Calculated properties

tetragonal ordered ZnSn$_{0.5}$Si$_{0.5}$As$_{2}$ (I-42m, No. 121) (temperature: 900, bands: hse06, carriers: electrons, doping: 19) was studied in AMSET without the carriers' screening of phonons (r²SCAN's bands fitted to HSE06's, with spin-orbit coupling), where its share of polar phonons in the pure crystal's scattering of electrons at 900 K equals 79 %, its rate at which polar phonons scatter electrons in the pure crystal at 900 K equals 27.5 per ps, its conductivity with 10¹⁹ electrons per cm³ at 900 K by AMSET equals 294 S/cm and its Seebeck coefficient with 10¹⁹ electrons per cm³ at 900 K by AMSET equals -298 μV/K.

Within AMSET without the carriers' screening of phonons (r²SCAN's bands fitted to HSE06's, with spin-orbit coupling), monoclinic silver zinc oxide Ag$_{2}$ZnO$_{2}$ (P2$_{1}$/c, No. 14) is found to have a share of polar phonons in the pure crystal's scattering of electrons at 900 K of 96 %, a ratio of the best axis's peak power factor with electrons at 900 K by AMSET to the worst axis's at that doping of 1.9, a peak power factor with electrons at 900 K by AMSET along the best axis of 8.8 μW/(cm K²), a conductivity with 10¹⁹ electrons per cm³ at 900 K by AMSET of 22 S/cm and a mobility with 10¹⁹ electrons per cm³ at 900 K by AMSET of 14 cm²/(V s).

Within AMSET without the carriers' screening of phonons (r²SCAN's bands fitted to HSE06's, with spin-orbit coupling), tetragonal GaPSe$_{4}$ (P-42c, No. 112) is found to have a share of polar phonons in the pure crystal's scattering of electrons at 900 K of 96 %, a ratio of the best axis's peak power factor with electrons at 900 K by AMSET to the worst axis's at that doping of 1.2, a peak power factor with electrons at 900 K by AMSET along the best axis of 4.5 μW/(cm K²), a conductivity with 10¹⁹ electrons per cm³ at 900 K by AMSET of 11 S/cm and a mobility with 10¹⁹ electrons per cm³ at 900 K by AMSET of 7 cm²/(V s).

Within AMSET without the carriers' screening of phonons (r²SCAN's bands fitted to HSE06's, with spin-orbit coupling), orthorhombic Sc$_{2}$SeS$_{2}$ (Immm, No. 71) is found to have a share of polar phonons in the pure crystal's scattering of electrons at 900 K of 97 %, a ratio of the best axis's peak power factor with electrons at 900 K by AMSET to the worst axis's at that doping of 1.8, a peak power factor with electrons at 900 K by AMSET along the best axis of 24.2 μW/(cm K²), a conductivity with 10¹⁹ electrons per cm³ at 900 K by AMSET of 13 S/cm and a mobility with 10¹⁹ electrons per cm³ at 900 K by AMSET of 8 cm²/(V s).